Calculations on Ti₄Mo [R3̄m] with LAK yield a D(E) averaged from about 0.2 eV below to about 0.2 eV above E_F of 1.050 states/eV per atom.
With HSEsol, we obtain for TiTa₂B₄ [Immm] a D(E) averaged from about 0.2 eV below to about 0.2 eV above E_F of 0.144 states/eV per atom.